formula & system & method & remark & nearest-neighbour distance of the O atom (O–Ti) [angstrom] & Bader charge on O [e] \\
\hline
O-substituted N site in an a-Ta$_{2}$O$_{5}$ layer stack contacted by TiN(001) electrodes & at a depth of 4.2 Å into the electrode from interface 1, bonded to 6 Ti, 8.6×10¹³ cm⁻² & r2SCAN meta-GGA & one site in one model & 2.19 & -1.46 \\